Calculated properties

crystal; symmetry; system; method; E_surf [J/m2]
TaNiP (tantalum nickel phosphide); Pnma; (210) slab, without spin polarization; DFT (PBEsol); 1.91